DFT results

We ran vdW-DF-cx on Sc3RuAl3Sn2 (space group P-62m) and found that its DOS near E$_F$ (about ±0.2 eV) is 0.334 states/eV per atom.